Simulation summary

TiPt6Al [P4/mmm, no. 123]; DFT (r2SCAN); energy of formation -0.8 eV per atom